{"formula": "Au", "sg": "Fm-3m", "case": "free-standing 1.56 nm diameter [100] nanowire, 45 atoms per repeat", "xc": "RPBE on rescaled r2SCAN geometries", "remark": "this method missed its lab check on elements' work functions", "work function [eV]": 4.85}